DFT results

SnPb3I8 (space group P-3m1) by LDA (remark: doubtful: it includes the strain energy of another functional's geometry) → PbI2–SnI2 mixing energy (P-3m1 endmembers as reference) 0.173 meV per atom